Simulation summary

1. GaN, Ga-site vacancy paired with a N-site vacancy, charge -1, spin 1/2, about C1 symmetry, nucleus: Ga with 4 N at 1.92 to 1.96 Å, 1.92 Å from the atom with the most spin, the higher in isotropic coupling's size of 2 such: DD-PBE0 on HSE06 geometries (remark: the isotropic part lacks core polarization) A_iso(⁶⁹Ga) -96.3 MHz, b(⁶⁹Ga) (axial hf term, A∥ = a + 2b) 0.98 MHz
2. gas-phase abstraction Ir(MeCp)(cod) + OH → Ir(cyclo[CH2CH2CHCHCH2CHCHCH])(MeCp) + H2O, cod: 1,5-cyclooctadiene: PW6B95-D3(BJ)//ωB97X-D3(BJ) (remark: the same calculation in ωB97M-V missed its lab check on activation energies) enthalpy of activation at 298 K (doublet pathway, from separated reactants) -31.4 kJ mol⁻¹